DFT results

formula	symmetry	case	method	bulk modulus [GPa]
MgZrCoRh	P-42m	on the lattice of MgZrRuRh	MACE-MPA-0 (machine-learned potential)	101
FePtCo₁₄	Amm2	-	EAM (force field)	183
Ca2PdGa3Al4	P-4m2	-	GGA-PBEsol	71
LaInMgTeSe2	Pm	-	PET-OMAD-S (machine-learned potential)	18
CuCd₂ScTe₄	I4̄2m	-	GGA-PBEsol	47
BeHg3S2Te2	R3m	on the lattice of BeCd3S2Te2	MACE-MPA-0 (machine-learned potential)	49
Hf₃ZrC₂Te₂	P3m1	-	r2SCAN meta-GGA	148
MoWRu₂Co₄	Amm2	-	MACE-MPA-0 (machine-learned potential)	254
Pb2Hf7O16	R-3	-	SevenNet-0 (machine-learned potential)	180
IrPtNi4Al6	I4mm	-	r2SCAN meta-GGA	191
PbTe₂	Pa3̄	-	SG4	33
CaLaPt2Si4	Amm2	-	PET-OMat-S (machine-learned potential)	104
Cd₂ZnS₃	P3m1	-	MACE-MPA-0 (machine-learned potential)	54
Ti₃Si	Fm3̄m	-	GGA-PBEsol	141
TaV₂Ni₆Hg₃	Cmmm	-	r2SCAN meta-GGA	162
BaFe2Ga5	Immm	-	SevenNet-0 (machine-learned potential)	32